Simulation summary

[DFT (r2SCAN)] hexagonal Cu₂InMg (space group P6₃/mmc), Ni_Cu, substituted fraction x = 1/12: density of electronic states g(E) within roughly 0.4 eV on either side of the Fermi level = 0.296 states/eV per atom